Simulation summary

Within PBEsol on HSE06 geometries, Nb on Zr's site next to interstitial H in monoclinic ZrO2 (space group P21/c) (charge -1, spin 1/2, about C1 symmetry, nucleus: H with 1 Nb at 1.77 Å and 1 Zr at 2.25 Å, part of the defect, 1.77 Å from the atom with the most spin) is found to have a ¹H isotropic hyperfine coupling constant of -27.3 MHz, a ¹H dipolar hyperfine coupling T (A∥ = a_iso + 2T) of 7.33 MHz and a Voronoi spin population of the atom of 0.001 electrons.
The Hᵢ–Vac_O center in theta-aluminum oxide (charge 0, spin 1/2, on the O site with 3 Al at a mean 1.79 Å, about Cs symmetry, nucleus: H with 3 Al at 1.72 to 1.93 Å, part of the defect, 1.91 Å from the atom with the most spin) was studied in DD-PBE0 on HSE06 geometries (remark: this charge is never the stable one), where its ¹H isotropic hyperfine coupling constant equals 141 MHz, its ¹H dipolar hyperfine coupling T (A∥ = a_iso + 2T) equals 18.6 MHz and its Voronoi spin population of the atom equals 0.194 electrons.
The Hᵢ–Ta_Hf center in m-hafnia (charge -1, spin 1/2, about C1 symmetry, nucleus: H with 1 Ta at 1.79 Å and 1 Hf at 2.18 Å, part of the defect, 1.79 Å from the atom with the most spin) was studied in DD-PBE0 on HSE06 geometries, where its ¹H isotropic hyperfine coupling constant equals -23.1 MHz, its ¹H dipolar hyperfine coupling T (A∥ = a_iso + 2T) equals 7.32 MHz and its Voronoi spin population of the atom equals 0.004 electrons.
Interstitial H next to interstitial H in cubic Y2O3 (space group Ia-3) (charge -1, spin 1/2, about C3 symmetry, nucleus: H with 4 Y at 2.31 Å and 6 O at 2.54 to 2.59 Å, part of the defect, 4.17 Å from the atom with the most spin) was studied in r2SCAN on HSE06 geometries (remark: this charge is never the stable one), where its ¹H isotropic hyperfine coupling constant equals 0.42 MHz, its ¹H dipolar hyperfine coupling T (A∥ = a_iso + 2T) equals 0.84 MHz and its Voronoi spin population of the atom equals 0.000 electrons.
A vacancy of O next to interstitial H in hexagonal La2O3 (space group P-3m1) (charge -3, spin 1, on the O site with 4 La at a mean 2.39 Å, about C3v symmetry, nucleus: H with 4 La at 2.28 to 2.38 Å, part of the defect, 2.28 Å from the atom with the most spin) was studied in PBEsol on HSE06 geometries (remark: not fully relaxed), where its ¹H isotropic hyperfine coupling constant equals -3.03 MHz, its ¹H dipolar hyperfine coupling T (A∥ = a_iso + 2T) equals -0.23 MHz and its Voronoi spin population of the atom equals 0.045 electrons.
La on Zr's site next to interstitial H in ZrSiO4 (space group I41/amd) (charge +2, spin 1, about C1 symmetry, nucleus: H with 1 O at 0.99 Å and 1 La at 2.67 Å, part of the defect, 6.53 Å from the atom with the most spin) was studied in DD-PBE0 on HSE06 geometries (remark: the defect's images may have set the spin's place), where its ¹H isotropic hyperfine coupling constant equals -0.02 MHz, its ¹H dipolar hyperfine coupling T (A∥ = a_iso + 2T) equals 0.20 MHz and its Voronoi spin population of the atom equals 0.000 electrons.
Within DD-PBE0 on HSE06 geometries, the Hᵢ–Mn_Ga center in hexagonal gallium nitride (charge 0, spin 5/2, about C3v symmetry, nucleus: H with 1 N at 1.01 Å and 1 Mn at 1.90 Å, part of the defect, 1.9 Å from the atom with the most spin) is found to have a ¹H isotropic hyperfine coupling constant of -5.22 MHz, a ¹H dipolar hyperfine coupling T (A∥ = a_iso + 2T) of 12.7 MHz and a Voronoi spin population of the atom of 0.119 electrons.
The point defect Hᵢ in alpha-germanium (at the measured lattice, charge 0, spin 1/2, about D3d symmetry, nucleus: H with 2 Ge at 1.67 to 1.68 Å, part of the defect, 1.67 Å from the atom with the most spin) was studied in PBEsol on HSE06 geometries (remark: this charge is never the stable one; probably depends on the cell's size), where its ¹H isotropic hyperfine coupling constant equals -6.95 MHz, its ¹H dipolar hyperfine coupling T (A∥ = a_iso + 2T) equals 3.84 MHz and its Voronoi spin population of the atom equals 0.029 electrons.